Calculated properties

Calculations on Mg7Ta (Fm-3m) (+3% uniaxial strain along [001], other dimensions held) with DFT (PBE) (remark: doubtful) yield a density of states within about 0.2 eV of the Fermi level of 0.422 states/eV per atom. Calculations on Ti3GeO8 (Cmmm) (+1.2% biaxial strain in the (010) plane) with DFT (PBE) yield a hole mass (harmonic mean over directions) of 2.111 m_e, an energy relative to the unstrained cell of 5.013 meV/atom and a mean in-plane stress, positive in tension of 6.382 GPa.